YSc2Al3N6 [P3m1] by DFT-LDA => energy of formation -1.76 eV per atom
triclinic Hf₂Sn₂Te₅S₃ [P1] by rVV10 => energy of formation -0.65 eV per atom